DFT results

Within r2SCAN+rVV10+SOC, the (010) surface plane of ordered Mg0.2Cd0.2Zn0.6Te in Cm, monoclinic (slab thickness = 4.4 Å) (remark: doubtful: it includes the strain energy of another functional's geometry) is found to have an E_surf of 0.35 J/m2.
Within DFT (r2SCAN), Mn2Rh3Sb in P-3m1, trigonal is found to have a vt (polycrystal) of 2.805 km s⁻¹ and a Debye characteristic temperature from elastic data of 379.0 K.
A slab cut parallel to the (111) plane of Mg3Ga (approximately 12 Å thick) was studied in DFT (r2SCAN) (remark: doubtful), where its density of states within about 0.2 eV of the Fermi energy equals 0.372 states/eV per atom.
Within MACE-MPA-0 (machine-learned potential), iron substituting for chromium (Fe_{Cr}) in CrHfCN in Cm, monoclinic (1 out of 8) is found to have a substitution energy of 1.00 eV.
Within hybrid DFT (HSE06), Ru3Ga2Al in Cmmm, orthorhombic is found to have a density of states within about 0.2 eV of the Fermi energy of 0.678 states/eV per atom.
GaB4P4Sb in Imm2, orthorhombic was studied in r2SCAN+SOC, where its density of states within about 0.4 eV of the Fermi energy equals 0.030 states/eV per atom.
Au16Cu15Mo in I4/mmm, tetragonal was studied in hybrid DFT (HSE06), where its density of states within about 0.4 eV of the Fermi energy equals 0.299 states/eV per atom.
Be substituting for Si in ZnSiO3 in Ibam (1 in 8) was studied in DFT (r2SCAN), where its cell parameter a equals 9.225 Å, its cell length b equals 10.89 Å, its c-axis lattice parameter equals 5.499 Å, its ⟨d⟩ from the doped site to its 4 NNs equals 1.605 Å and its relative change in volume per atom equals -0.796 %.
Within DFT (LDA), a freestanding sheet of TiSn4S8Se2 in C2/m, monoclinic (number of layers: 1) (remark: doubtful: it includes the strain energy of another functional's geometry) is found to have a formation enthalpy of -0.59 eV per atom.
Within r2SCAN0, MgCoF5 in C2/c, monoclinic (remark: not the ground state) is found to have a theoretical largest gap near EF of 5.476 eV, a theoretical energy gap between occupied and unoccupied states of 5.476 eV and a largest local spin magnetic moment μ_spin of 3.360 Bohr magnetons.
Fe3Pt13 in Amm2, orthorhombic was studied in DFT (PBEsol), where its cell parameter a equals 5.451 Å, its cell length b equals 9.054 Å and its c-axis lattice parameter equals 9.455 Å.
AuCu2Sn3 in R-3c, rhombohedral was studied in DFT (r2SCAN), where its cell parameter a equals 7.331 Å and its c-axis lattice parameter equals 15.55 Å.
The (11-20) surface plane of Sc4C2F in R-3m, rhombohedral (slab thickness = 4.9 Å) was studied in hybrid DFT (HSE06) (remark: doubtful: it includes the strain energy of another functional's geometry), where its E_surf equals 1.80 J/m2.
Within hybrid DFT (HSE06), PbTe2 in Pnnm, orthorhombic (remark: doubtful: it includes the strain energy of another functional's geometry) is found to have a formation enthalpy of -0.24 eV per atom.
Ba5SnS6 in C2/m, monoclinic was studied in DFT (PBEsol), where its theoretical minimum vertical band gap equals 1.918 eV.
A neutral missing sulfur atom (v_{S}) (site 6 of 7) in ordered Mg0.5Zn0.5S0.875Se0.125 in Pm, monoclinic (pure-element reservoirs, 32-atom supercell) was studied in DFT (PBEsol), where its E_form equals 3.86 eV.